Computed values

At the DFT-PBE level, hexagonal Al<sub>3</sub>Cu<sub>3</sub>Co<sub>2</sub> [P-6m2] shows a magnetic moment per atom of 0.02 μ_B/atom.